First-principles data

FeTiTaO6 [P42nm, no. 102], (100) facet, terminated by 3 O, with FeTiTa beneath, from the bulk band edges / HSE06 / IP: 8.77 eV
AgPtTeO6 [C2/c, no. 15], (110) facet, terminated by PtO (out of PtTeO2), with a half layer of O, a half layer of O, TeO (out of PtTeO2) and O beneath, from the bulk band edges / r2SCAN / IP: 6.31 eV
Mg3NF3 [Pm-3m, no. 221], (100) facet, Mg2NF-terminated, with MgF2 beneath, from the bulk band edges / r2SCAN / IP: 5.21 eV
BaAg2SiSe4 [I-42m, no. 121], (100) facet, terminated by 2 Se, with BaAg2Si beneath, from the bulk band edges / r2SCAN+rVV10 / IP: 4.80 eV
LiSrBO3 [P21/c, no. 14], (010) facet, O-terminated, with Li beneath, from the bulk band edges / r2SCAN / IP: 5.74 eV
KDy(SO4)2·H2O [P21/c, no. 14], (011) facet, H-terminated, with 2 O (out of O2H), a half layer of K2O2H2, H (out of O2H) and O beneath, from the bulk band edges / r2SCAN (remark: 4f levels left out) / IP: 7.36 eV
SrCaMgSbP [Cmc21, no. 36], (130) facet, Ca-terminated, with Mg beneath, from the bulk band edges / r2SCAN+rVV10 / IP: 3.39 eV
InTa3O9 [P21/m, no. 11], (10-2) facet, terminated by 2 O, with 2 O and O beneath, from the bulk band edges / HSE06 / IP: 8.61 eV
BaZnAsF [P4/nmm, no. 129], (100) facet, BaZnAsF-terminated, with BaZnAsF beneath, from the bulk band edges / HSE06 / IP: 3.70 eV
Sr4Ti5Si4O22 [C2/m], (010) surface, ending in half a plane of Ti2O12 over Sr4Ti3Si4O10, from the bulk band edges / HSE06 / IP: 8.08 eV
MgSn2O3 [Pnma, no. 62], (001) facet, Sn-terminated, with O beneath, from the bulk band edges / HSE06 / IP: 4.77 eV
post-perovskite CaPtO3, (001) facet, O-terminated, with Pt beneath, from the bulk band edges / HSE06 / IP: 7.50 eV